1. amorphous SiCN:H with a hydrogen content of 39 at.% (simulation cell Si36N22C28H54), one H2O molecule, energetically preferred site in one glass model, centered 1.84 Å from the nearest atom of the unperturbed network, closest approach O–H at 1.83 Å: PBE0-D3(BJ) on r2SCAN+rVV10 geometries (remark: not checked against measurements; the glass is a bond-switching model; for the intact gas, which may also react with the glass) E(host + dissolved gas) − E(host) − E(free gas) -0.64 eV
2. Al2Au (Fm-3m, no. 225), chlorine trapped by the aluminum vacancy, 4 Au and 6 Al around Cl, counting Al vacancy formation relative to pure Al, Cl supplied by HCl with loss of H2: PBEsol on rescaled r2SCAN geometries (remark: not checked against measurements) heat of solution without zero-point correction 2.71 eV, zero-point-corrected dissolution energy (zero-point term from r²SCAN) 2.68 eV
3. Ta2C (P-3m1, no. 164), Ta-site Si (SiTa): optB86b-vdW on r2SCAN geometries (remark: not checked against measurements) solution energy of Si relative to bulk Si and bulk Ta 2.90 eV
4. interstitially incorporated K in amorphous Na2Si2O5, q = +1, midgap Fermi level, mean over the most stable site in each supercell: DD-PBE0 on r2SCAN geometries (remark: not checked against measurements; a learned potential made the glass) solution energy referenced to the isolated K atom -2.99 eV
5. an extra Ru atom in amorphous Al3O3N, charge 0, mean over cells' lowest sites: r2SCAN+rVV10 on r2SCAN geometries (remark: not checked against measurements; a learned potential made the glass) heat of solution relative to bulk Ru 4.15 eV, solution energy referenced to the isolated Ru atom -2.52 eV
6. AlIr (Pm-3m, no. 221), sulfur trapped by the iridium vacancy, S coordination: 8 Al + 1 Ir, incl. E_f of the Ir vacancy, μ_S from S2(g), μ_Ir from elemental Ir: PBEsol on rescaled r2SCAN geometries (remark: not checked against measurements; the real crystal is probably full of vacancies, unlike this ideal one) heat of solution without zero-point correction 2.44 eV, zero-point-corrected dissolution energy (zero-point term from r²SCAN) 2.46 eV
7. H-containing amorphous SiOCN (11 at.% H, simulated as Si40O40N18C10H14), one Ne atom, energetically preferred site in one glass model, centered 2.91 Å from the nearest atom of the unperturbed network, closest approach Ne–H at 2.91 Å: r2SCAN on r2SCAN+rVV10 geometries (remark: not checked against measurements; the glass is a bond-switching model) E(host + dissolved gas) − E(host) − E(free gas) -0.06 eV
8. a-MgSiO3, one H2 molecule, energetically preferred site in one glass model, centered 2.45 Å from the nearest atom of the unperturbed network, closest approach H–Mg at 2.43 Å: PBE0-D3(BJ) on r2SCAN+rVV10 geometries (remark: not checked against measurements; a learned potential made the glass) E(host + dissolved gas) − E(host) − E(free gas) -0.17 eV
9. an extra Na atom in amorphous SiBCN with 8% H, charge +1, Fermi level at mid-gap, mean over cells' lowest sites: DFT (r2SCAN) (remark: not checked against measurements; the glass is a bond-switching model; the guest binds to a flaw of the glass in some cells; the glass settled further in some cells) heat of solution relative to bulk Na -1.27 eV, solution energy referenced to the isolated Na atom -2.35 eV
10. amorphous SiO2 of ordinary density, built by bond switching, one H2O molecule, at one cell's lowest site, centred 2.32 Å from the nearest atom of the undisturbed glass, closest contact H to O 1.85 Å: r2SCAN+rVV10 (remark: not checked against measurements; the glass is a bond-switching model) E(host + dissolved gas) − E(host) − E(free gas) -0.61 eV, solution-energy zero-point correction ΔE_ZPE 0.14 eV
11. interstitially incorporated V in amorphous Ti37Al27C36, relaxed from the largest voids, site-averaged: RPBE on r2SCAN geometries (remark: not checked against measurements; a learned potential made the glass; the glass settled further at some sites) heat of solution relative to bulk V 0.33 eV
12. In dissolved interstitially in amorphous silicon nitride SiN:H with 20% H, q = +2, midgap Fermi level, mean over the most stable site in each supercell: PBEsol on r2SCAN geometries (remark: not checked against measurements; the glass is a bond-switching model; the guest binds to a flaw of the glass in some cells) heat of solution relative to bulk In 3.10 eV, solution energy referenced to the isolated In atom 0.38 eV
13. an extra Sc atom in amorphous Si3N4, charge 0, mean over cells' lowest sites: HSE06 on r2SCAN geometries (remark: not checked against measurements; a learned potential made the glass; the guest binds to a flaw of the glass in some cells; charge or spin leaves the guest in some cells; the glass settled further in some cells) solution energy referenced to the isolated Sc atom -4.96 eV
14. WSi2 (I4/mmm), B trapped at a vacancy of Si, B next to 5 Si and 5 W, including the vacancy's formation, B taken from α-rhombohedral B, removed Si referred to the pure element: RPBE on rescaled r2SCAN geometries (remark: not checked against measurements; vacancy energies converge slowly with the cell's size in this crystal) heat of solution without zero-point correction 1.38 eV
15. amorphous Al2SiO5, one He atom, at one cell's lowest site, centred 2.5 Å from the nearest atom of the undisturbed glass, closest contact He to O 2.65 Å: rev-vdW-DF2 on r2SCAN+rVV10 geometries (remark: not checked against measurements; a learned potential made the glass; bonds of the glass change; counted from a lower form of the glass) E(host + dissolved gas) − E(host) − E(free gas) 0.06 eV
16. an extra Mo atom in silicon-rich hydrogenated amorphous silicon nitride (SiN:H) with 13% H, charge +3, Fermi level at mid-gap, mean over cells' lowest sites: PBEsol on r2SCAN geometries (remark: not checked against measurements; the glass is a bond-switching model; charge or spin leaves the guest in some cells; an electronic state is unsure) heat of solution relative to bulk Mo 4.94 eV, solution energy referenced to the isolated Mo atom -2.18 eV